| Compound | Space group | Case | Theory | Remark | Result |
|---|---|---|---|---|---|
| PdSi2Zr2 | P4/mbm, tetragonal | neutral Pd on the Zr site, 40-atom supercell | optB88-vdW | doubtful: the average over energy may be far from the value at the Fermi level itself, and can even change the other way | density of states within about 0.4 eV of the Fermi energy 0.456 states/eV per atom |
| Ag6BaP2 | P4/mmm, tetragonal | - | r2SCAN+SOC | - | density of states within about 0.4 eV of the Fermi energy 0.241 states/eV per atom |
| ordered In4.5Ga0.5Sn | P4/mmm, tetragonal | neutral Ga on the In site (site 3 of 4), 24-atom supercell | SCAN+rVV10 | - | density of states within about 0.4 eV of the Fermi energy 0.456 states/eV per atom |
| CaPt3PdB | P6/mmm | neutral Pt-on-Pd antisite, 36-atom cell | GGA-PBEsol | - | density of states within about 0.4 eV of the Fermi energy 0.449 states/eV per atom |
| LaMg2 | P63/mmc, hexagonal | neutral La on the Mg site (site 2 of 2), 36-atom supercell | rev-vdW-DF2 | - | density of states within about 0.4 eV of the Fermi energy 1.128 states/eV per atom |
| CrP8Ti | C2, monoclinic | - | PBEsol+SOC | - | density of states within about 0.4 eV of the Fermi energy 0.407 states/eV per atom; maximum atom-resolved spin moment 0.796 μ_B; max. abs. orbital moment on a single atom 0.003 μ_B |
| Pd9ZnZr2 | P4/mmm, tetragonal | - | r²SCAN | - | density of states within about 0.4 eV of the Fermi energy 0.473 states/eV per atom |
| GeSe11Ta6 | P-62m, hexagonal | near configuration | LDA | - | density of states within about 0.4 eV of the Fermi energy 0.679 states/eV per atom |
| Pd2CuSn | P4/mmm | In substituting for Sn, 1 in 8 | r²SCAN | - | density of states within about 0.4 eV of the Fermi energy 0.425 states/eV per atom |
| B4Ta3W3 | C2, monoclinic | neutral B vacancy (site 3 of 3), 30-atom supercell | r2SCAN+rVV10 | - | density of states within about 0.4 eV of the Fermi energy 0.290 states/eV per atom |
| CoScZr2 | Pnma, orthorhombic | - | GGA-PBEsol | - | density of states within about 0.4 eV of the Fermi energy 1.118 states/eV per atom |
| Ir3Si | I4/mcm, tetragonal | Ge-on-Si substitution, 12.5% Ge doping | optPBE-vdW | - | density of states within about 0.4 eV of the Fermi energy 0.654 states/eV per atom |